ordered Mg0.75Zn0.25Pd (I4/mmm) by r2SCAN meta-GGA → per-atom electron population of the occupied Pd(4d) states 9.6, palladium 4d band centre (filled states only, Fermi level at zero) -3.31 eV, per-atom electron population of the occupied Zn(3d) states 10, zinc 3d band centre (filled states only, Fermi level at zero) -7.36 eV
Cd3 Co2 La4 (P2/m) by r2SCAN meta-GGA → per-atom electron population of the occupied La(5d) states 2.6, lanthanum 5d band centre (filled states only, Fermi level at zero) -1.65 eV, per-atom electron population of the occupied La(4f) states 0.2, lanthanum 4f band centre (filled states only, Fermi level at zero) -1.14 eV, per-atom electron population of the occupied Co(3d) states 7.8, cobalt 3d band centre (filled states only, Fermi level at zero) -1.89 eV